| formula | space group | method | result |
|---|---|---|---|
| Cs2Tl2CaCl6 | C2/m | r2SCAN+rVV10 | hole mass (at 7° from c) 1.2 m_e; hole mass (along b) 4.2 m_e; hole mass (at 7° from the normal to the bc plane) 4.4 m_e |
| NiMg₂O₃ | P-3m1, No. 164 | r2SCAN+U | other spins edge below the valence band top 0.46 eV; other spins edge above the conduction band bottom 0.46 eV |
| Cu2InSnSe4 | I-42m | r2SCAN+rVV10 | states at the Fermi level per eV per atom of its element (Cu 3d) 0.18; states at the Fermi level per eV per atom of its element (In 5s) 0.023; states at the Fermi level per eV per atom of its element (In 5p) 0.10; states at the Fermi level per eV per atom of its element (Sn 5s) 0.64; states at the Fermi level per eV per atom of its element (Sn 5p) 0.050; states at the Fermi level per eV per atom of its element (Se 4p) 0.43 |
| Ga₃Zn₄MgY₂ | P-4m2, No. 115 | DFT (r2SCAN) | energy of formation -0.47 eV per atom |